{"formula": "NaGe₆", "sg": "#63", "xc": "GFN1-xTB (tight binding)", "remark": "doubtful: it relaxed to a cell whose proportions differ from the given one's by over 8%", "mean atomic volume [Å3/atom]": 22.9}
{"formula": "PbSe", "sg": "#221", "case": "at 6 GPa", "xc": "HSE06", "density of states N(E) averaged over approximately E_F ± 0.2 eV [states/eV per atom]": 0.266, "average v_F [10⁵ m/s]": 6.708}
{"formula": "AgGaS2", "sg": "P3m1", "case": "+3% uniaxial strain along [11-20]", "xc": "HSE06", "remark": "doubtful: the cells may differ in a second way, such as a distortion that only some of them made, so their differences needn't come from the stated change", "electron band mass [m0]": 0.44}
{"formula": "Os₂Sc", "sg": "#227", "xc": "r2SCAN", "density of states N(E) averaged over approximately E_F ± 0.2 eV [states/eV per atom]": 0.933, "Voigt–Reuss–Hill shear modulus [GPa]": 37.86, "aggregate Young's modulus Y (VRH) [GPa]": 108.1, "elastic stiffness c11 [GPa]": 262.0, "elastic stiffness c12 [GPa]": 241.8, "elastic stiffness c44 [GPa]": 83.81}
{"formula": "AuRuTaMg", "sg": "#216", "xc": "LDA", "mean atomic volume [Å3/atom]": 15.7}
{"formula": "FePtPdTe₆", "sg": "#149", "xc": "MACE-MPA-0 (machine-learned potential)", "minimum optical phonon frequency ω_min at the Γ point (imaginary modes negative) [cm⁻¹]": 63.51}
{"formula": "Ni₃CoTi₄Ge₄", "sg": "#121", "xc": "PET-OMat-S (machine-learned potential)", "bulk modulus B [GPa]": 145}
{"formula": "TiGeO4", "sg": "P21/c", "xc": "r2SCAN", "ΔH_f [eV per atom]": -2.57}